Simulation summary

| crystal | case | functional | remark | transition-state energy relative to the separately adsorbed reactants [eV] |
|---|---|---|---|---|
| elementary step CCHCHCO* + O* → CCCHCO* + OH* on Mo(110) | - | optB88-vdW//rev-vdW-DF2 | the same calculation in rev-vdW-DF2 missed its lab check | 2.08 |
| elementary step Ru(C2H5)F4* + H* → RuF4* + C2H6* on Ru(0001) | - | r²SCAN+rVV10//rev-vdW-DF2 | the same calculation in rev-vdW-DF2 missed its lab check; only an estimate, as no saddle converged | 1.14 |
| elementary step CH3CHC(O)CHCCC* + O* → CH2CHC(O)CHCCC* + OH* on Ir(211) | - | RPBE//rev-vdW-DF2 | - | 2.07 |
| the reaction Rh(C2H4)2(acac)* + O* → Rh(C2H4)2* + CH3C(O)2CHC(CH3)O* on Rh(211) | acac: acetylacetonate | optB88-vdW//rev-vdW-DF2 | the same calculation in rev-vdW-DF2 missed its lab check; only an estimate, as no saddle converged | 0.75 |